Simulation summary

We ran r2SCAN+rVV10 on Pb₃Sn₃SeS₅ (Cm) and found that its formation enthalpy is -0.55 eV per atom. We ran DFT-r2SCAN on In₂AlP₃ (P3m1) (remark: without LO-TO splitting) and found that its highest optical phonon frequency at Γ is 433 cm^-1. When MgCu₂O₃ (Pmmn) is calculated with DFT-r2SCAN (remark: doubtful: two programs disagree under PBEsol), the average nearest-neighbor distance ⟨dNN⟩ is 1.928 Å. When NaAlSe₂S (Cm) is calculated with WC, the formation enthalpy is -0.67 eV per atom.